Calculated properties

- 4H-zinc(II) sulfide, +1.5% biaxial strain in the (0001) plane: HSE06@PBE computed bandgap energy 3.5 eV [measured: unstrained ZnS (4H, P63mc): band gap 3.85 eV]
- La₂ScO₂ (space group #139): r2SCAN (remark: doubtful: a missing or small moment may come from starting with too little spin, or none) ΔE_f -2.2 eV/atom
- RuFeAl₂ (space group #123), at 6 GPa: SevenNet-0 (machine-learned potential) V/N 12 A^3/atom
- Sb₃AlB₂P₆ (space group #157): PBE ΔE_f 0.1 eV/atom